Computed values

Q: What does r²SCAN+rVV10 give for a shorted capacitor of wurtzite Al0.67Sc0.33N (0001) on Pt(111) and under W-ended WN(0001) (8 cation planes thick, ordered alloy with zigzag chains of the rarer cation, fcc Pt and NiAs-type WN strained to fit the film, abrupt single-domain model, polarized away from the top interface, at the interface that the polarization points away from) (remark: not checked against measurements)?
A: The interfacial Sc–W contact density (Sc in the film, W in the electrode) is 14.5 per nm², the length of the shortest contact between scandium in the film and tungsten in the electrode is 2.71 Å and the ⟨d⟩ of Sc(film)–W(electrode) contacts is 3.18 Å.

Task: estimate the r²SCAN+rVV10 result for a w-Al0.67Sc0.33N(0001) capacitor (W(110) electrodes, shorted, V = 0) (8 cation planes thick, ordered alloy with zigzag chains of the rarer cation, bcc W strained to fit the film, abrupt single-domain model, with 2/3 N added for each outermost cation at its top interface, polarized toward the top interface, at the interface that the polarization points away from) (remark: not checked against measurements).
Answer: interfacial Sc–W contact density (Sc in the film, W in the electrode) 15.7 per nm², length of the shortest contact between scandium in the film and tungsten in the electrode 2.71 Å and ⟨d⟩ of Sc(film)–W(electrode) contacts 3.31 Å